* triclinic C₁₁H₁₉NO₆ (P1̄): r2SCAN+rVV10 mean Bader basin volume (C) 7.1 Å³, mean Bader basin volume (H) 5.2 Å³, mean Bader basin volume (O) 16.9 Å³, mean Bader basin volume (N) 12.3 Å³
* trigonal NiNF (P3̄m1): r2SCAN+rVV10 hole mass (in the ab plane) 9.6 m_e, hole mass (along c) 10 m_e